{"compound": "orthorhombic RbPuSbO₆", "space_group": "Imma, No. 74", "method": "HSE06 hybrid DFT", "calculated minimum direct band gap [eV]": 2.48}
{"compound": "Cs2LiTlCl6", "space_group": "Fm-3m", "method": "HSE06 hybrid DFT", "calculated minimum direct band gap [eV]": 2.89, "calculated band gap with SOC [eV]": 2.87, "calculated minimum direct band gap with spin-orbit coupling [eV]": 2.87}
{"compound": "monoclinic CuMgMn₃O₈", "space_group": "Cm, No. 8", "method": "HSE06 hybrid DFT", "calculated minimum direct band gap [eV]": 2.65}
{"compound": "tetragonal FeNpTiO₆", "space_group": "P4₂nm, No. 102", "method": "r2SCAN+U", "calculated minimum direct band gap [eV]": 0.83, "calculated band gap with SOC [eV]": 0.75}
{"compound": "Ca7H12Br2", "space_group": "P-6", "method": "HSE06 hybrid DFT", "calculated minimum direct band gap [eV]": 4.92, "calculated band gap with SOC [eV]": 4.65}
{"compound": "monoclinic RbNaSO₄", "space_group": "P2₁/m, No. 11", "method": "HSE06 hybrid DFT", "calculated minimum direct band gap [eV]": 7.31, "calculated band gap with SOC [eV]": 7.03}
{"compound": "monoclinic Mn(NH₃)₂Br₂", "space_group": "C2/m, No. 12", "method": "HSE06 hybrid DFT", "calculated minimum direct band gap [eV]": 4.73}
{"compound": "monoclinic Mg₂NiNb₂O₈", "space_group": "C2/c, No. 15", "method": "HSE06 hybrid DFT", "calculated minimum direct band gap [eV]": 4.83}
{"compound": "Co2Ti3Sb(PO4)6", "space_group": "P1", "method": "HSE06 hybrid DFT", "calculated minimum direct band gap [eV]": 1.59, "calculated band gap with SOC [eV]": 1.57}
{"compound": "Cs3Y2NpS6", "space_group": "C2/m", "method": "r2SCAN+rVV10", "calculated minimum direct band gap [eV]": 0.97, "calculated band gap with SOC [eV]": 0.74}
{"compound": "tetragonal SrFeGe", "space_group": "P4/nmm, No. 129", "method": "HSE06 hybrid DFT", "calculated minimum direct band gap [eV]": 0.44}
{"compound": "rhombohedral Ba₂FeWO₆", "space_group": "R3̄m, No. 166", "method": "r2SCAN+U", "calculated minimum direct band gap [eV]": 1.97, "calculated band gap with SOC [eV]": 1.84}
{"compound": "PdBrCl3", "space_group": "P1", "method": "HSE06 hybrid DFT", "calculated minimum direct band gap [eV]": 1.55, "calculated band gap with SOC [eV]": 1.48}
{"compound": "Rb3Tl3PtO8", "space_group": "R-3m", "method": "HSE06 hybrid DFT", "calculated minimum direct band gap [eV]": 2.26, "calculated band gap with SOC [eV]": 2.02, "calculated minimum direct band gap with spin-orbit coupling [eV]": 2.14}
{"compound": "monoclinic CsSeO₂F", "space_group": "P2₁/m, No. 11", "method": "HSE06 hybrid DFT", "calculated minimum direct band gap [eV]": 4.91, "calculated band gap with SOC [eV]": 4.91}
{"compound": "monoclinic Mn₃Cr₅O₁₆", "space_group": "Cm, No. 8", "method": "HSE06 hybrid DFT", "calculated minimum direct band gap [eV]": 1.33}
{"compound": "triclinic C₁₀H₈O₅", "space_group": "P1̄, No. 2", "method": "HSE06 hybrid DFT", "calculated minimum direct band gap [eV]": 4.00, "calculated band gap with SOC [eV]": 4.00}
{"compound": "orthorhombic La₃GaTe₆", "space_group": "Cmc2₁, No. 36", "method": "HSE06 hybrid DFT", "calculated minimum direct band gap [eV]": 1.67, "calculated band gap with SOC [eV]": 1.33, "calculated minimum direct band gap with spin-orbit coupling [eV]": 1.47}
{"compound": "monoclinic BiGa₂BO₆", "space_group": "C2/c, No. 15", "method": "HSE06 hybrid DFT", "calculated minimum direct band gap [eV]": 4.38, "calculated band gap with SOC [eV]": 3.91, "calculated minimum direct band gap with spin-orbit coupling [eV]": 3.91}
{"compound": "monoclinic CuSiF₆·4H₂O", "space_group": "P2₁/c, No. 14", "method": "HSE06 hybrid DFT", "calculated minimum direct band gap [eV]": 5.13}
{"compound": "trigonal KNpSnCl₆", "space_group": "P3̄1c, No. 163", "method": "r2SCAN+rVV10", "calculated minimum direct band gap [eV]": 1.87, "calculated band gap with SOC [eV]": 1.73}
{"compound": "HgZnI2", "space_group": "Cmme", "method": "HSE06 hybrid DFT", "calculated minimum direct band gap [eV]": 2.57, "calculated band gap with SOC [eV]": 2.44, "calculated minimum direct band gap with spin-orbit coupling [eV]": 2.44}
{"compound": "monoclinic Ac₂FeInO₆", "space_group": "C2/m, No. 12", "method": "HSE06 hybrid DFT", "calculated minimum direct band gap [eV]": 3.45, "calculated band gap with SOC [eV]": 3.44}
{"compound": "pyrochlore cadmium pyrotantalate", "experiment": "band gap 3.35 eV", "method": "HSE06 hybrid DFT", "calculated minimum direct band gap [eV]": 4.09, "calculated band gap with SOC [eV]": 3.62, "calculated minimum direct band gap with spin-orbit coupling [eV]": 4.05}